{"formula": "intermetallic Ni3InAl2", "case": "(110)-cut slab, about 8 Å thick (on the ordered crystal's own axes), with Si for the outermost Al", "xc": "DFT (r2SCAN)", "DOS within ~0.2 eV of EF [states/eV per atom]": 0.489}